| Crystal | Symmetry | System | Theory | Result |
|---|---|---|---|---|
| BaPbHf2O6 | P4/mmm | biaxial ε_∥ = -2%, (001) plane | DFT-LDA | total energy per atom referenced to zero strain 16.10 meV per atom; average in-plane stress (tensile positive) -9.692 GPa |
| hexagonal diamond Sn | P63/mmc | input structure in space group P63/mmc | DFT (PBEsol) | D(E) averaged from about 0.2 eV below to about 0.2 eV above E_F 0.052 states/eV per atom |